Computed values

CsCl-type RuAl(110) / one sheet of h-BN / CsCl-type RuAl(110) junction, listed from the bottom up, matched at 5:12:5 surface cells, strained by up to 1.4%, each crystal's close-packed rows turned from the last one's by 5° then 5°, taking the sheet's zigzag rows; r²SCAN+rVV10 (remark: the same calculation in r2SCAN missed its lab check; an idealized interface; a layer is distorted or partly rebuilt; it has moments that may be an artifact); work of adhesion (between the lower RuAl and the h-BN): 0.85 J/m²